DFT results

PBEsol gives the band of the O-H stretch of hydrogen-bonded OH bonded to Hf and Si (one mode per cell) at the reacting site before the step O-HfCl3* + Me2NNH2 → O-HfCl2(NHNMe2)* + HCl (earlier: HfCl4 binds at O-H and loses Cl as HCl) on α-cristobalite SiO2(101) with 4.9 single silanols per nm² (1.6 nm² cell) a mean length of the stretching bonds of 0.998 Å.